Computed values

Task: estimate the optPBE-vdW result for MgPtCuIn (F-43m) (remark: without LO-TO splitting).
Answer: highest-frequency Γ mode without LO–TO splitting 237 1/cm

Task: estimate the r²SCAN result for Ti2NiAu (P4mm, No. 99) (-1.2% biaxial strain parallel to (100)) (remark: without LO-TO splitting).
Answer: highest-frequency Γ mode without LO–TO splitting 305 1/cm

Task: estimate the r²SCAN result for CrFe2Pd2 (I4/mmm, No. 139) (P = 1.5 GPa) (remark: doubtful; without LO-TO splitting).
Answer: highest-frequency Γ mode without LO–TO splitting 257 1/cm

Q: What does GGA-PBEsol give for Sr4ZnAl (P4/mmm, No. 123) (remark: without LO-TO splitting)?
A: The highest-frequency Γ mode without LO–TO splitting is 188 1/cm.

Task: estimate the GGA-PBEsol result for Ag5Sn2 (P4/mmm) (remark: without LO-TO splitting).
Answer: highest-frequency Γ mode without LO–TO splitting 160 1/cm

Task: estimate the LDA result for Pd2AgZn (P4/mmm, No. 123) (remark: without LO-TO splitting).
Answer: highest-frequency Γ mode without LO–TO splitting 237 1/cm

Q: What does r²SCAN give for WPtCu (P4/nmm, No. 129) (remark: without LO-TO splitting)?
A: The highest-frequency Γ mode without LO–TO splitting is 231 1/cm.

Task: estimate the HSE06 result for Zr2IrCo3 (R-3m, No. 166) (remark: without LO-TO splitting).
Answer: highest-frequency Γ mode without LO–TO splitting 308 1/cm